CAM-B3LYP gives Bi2Se3 in P21/m a theoretical minimum vertical band gap of 3.875 eV. As measured, Bi2Se3 (tetradymite, R-3m) has a band gap of 0.27 eV (298 K).